First-principles data

We ran RPBE on a Co adatom on Rh(110) (remark: the same calculation in r2SCAN+rVV10 missed its lab check on metal adatoms) and found that its atomic adsorption energy with respect to the isolated atom (negative means binding) is -3.850 eV. When a single adatom of Co on Al(111) with one quarter of its top-layer sites taken by Pt is calculated with r2SCAN+rVV10 (remark: this method missed its lab check on metal adatoms; a lower site may have been missed; the adatom is metastable, as it's lower once it enters or rearranges the surface; functionals disagree on its spin; the added element's arrangement is assumed), the atomic adsorption energy with respect to the isolated atom (negative means binding) is -2.973 eV. We ran HSE06+D3(BJ)//r2SCAN+rVV10 on a single Ti adatom on monolayer WSe2 under 1.5% of biaxial tension (remark: the same calculation in r2SCAN+rVV10 missed its lab check on metal adatoms) and found that its atomic adsorption energy with respect to the isolated atom (negative means binding) is -1.615 eV. We ran DFT (PBEsol) on a single Ru adatom on Ag(111) under 1.5% of biaxial compression (remark: the same calculation in r2SCAN+rVV10 missed its lab check on metal adatoms) and found that its atomic adsorption energy with respect to the isolated atom (negative means binding) is -3.034 eV. When Bi/TaC(100) (single adatom, bare surface) is calculated with RPBE (remark: the same calculation in r2SCAN+rVV10 missed its lab check on metal adatoms), the atomic adsorption energy with respect to the isolated atom (negative means binding) is -2.206 eV. We ran HSE06+D3(BJ)//r2SCAN+rVV10 on a single Ir adatom on monolayer 1T-HfSe2 (remark: the same calculation in r2SCAN+rVV10 missed its lab check on metal adatoms) and found that its atomic adsorption energy with respect to the isolated atom (negative means binding) is -4.782 eV. When a single Mn adatom on monolayer 1T-ZrS2 is calculated with r2SCAN+rVV10 (remark: this method missed its lab check on metal adatoms; may depend on the cell and k-mesh), the atomic adsorption energy with respect to the isolated atom (negative means binding) is -2.866 eV. When an adsorbed Au monomer on compressively strained W(110) (1.5%, biaxial) is calculated with DFT (PBEsol) (remark: the same calculation in r2SCAN+rVV10 missed its lab check on metal adatoms), the atomic adsorption energy with respect to the isolated atom (negative means binding) is -4.092 eV. When a single Ni adatom on Mo(110) under 1.5% of biaxial tension is calculated with RPBE (remark: the same calculation in r2SCAN+rVV10 missed its lab check on metal adatoms), the atomic adsorption energy with respect to the isolated atom (negative means binding) is -4.104 eV. We ran DFT (PBEsol) on atomic Ga on a single HfS₂ sheet (1T polytype, isolated adatom) (remark: the same calculation in r2SCAN+rVV10 missed its lab check on metal adatoms) and found that its atomic adsorption energy with respect to the isolated atom (negative means binding) is -2.626 eV. When Fe/InAs(110) (single adatom, bare surface) is calculated with HSE06+D3(BJ)//r2SCAN+rVV10 (remark: the same calculation in r2SCAN+rVV10 missed its lab check on metal adatoms; the adatom is metastable, as it's lower once it enters or rearranges the surface; it lies within the top layers, so is no ordinary adatom; D3's coefficients switch near this geometry; functionals disagree on its spin), the atomic adsorption energy with respect to the isolated atom (negative means binding) is -2.039 eV. When an isolated Au adatom on Ru(0001) under 1.5% biaxial tensile strain is calculated with DFT (PBEsol) (remark: the same calculation in r2SCAN+rVV10 missed its lab check on metal adatoms), the atomic adsorption energy with respect to the isolated atom (negative means binding) is -3.721 eV. When a single Co adatom on a coherently strained Cu bilayer on a substrate of Ir(111) is calculated with DFT (PBEsol) (remark: the same calculation in r2SCAN+rVV10 missed its lab check on metal adatoms; the added element's arrangement is assumed), the atomic adsorption energy with respect to the isolated atom (negative means binding) is -3.508 eV. When a single W adatom on Si(100)-(2×1), with one H on each dimer atom is calculated with HSE06+D3(BJ)//r2SCAN+rVV10 (remark: the same calculation in r2SCAN+rVV10 missed its lab check on metal adatoms; the adatom is metastable, as it's lower once it enters or rearranges the surface; it lies within the top layers, so is no ordinary adatom; it has partly or wholly broken a bond of the surface), the atomic adsorption energy with respect to the isolated atom (negative means binding) is -3.635 eV. When a single Os adatom on bare TiN(100) is calculated with RPBE (remark: the same calculation in r2SCAN+rVV10 missed its lab check on metal adatoms; the program warned about an electronic state), the atomic adsorption energy with respect to the isolated atom (negative means binding) is -3.658 eV. We ran RPBE on a single Mo adatom on a coherently strained Ru bilayer on a substrate of Pt(111) (remark: the same calculation in r2SCAN+rVV10 missed its lab check on metal adatoms; the added element's arrangement is assumed) and found that its atomic adsorption energy with respect to the isolated atom (negative means binding) is -4.644 eV.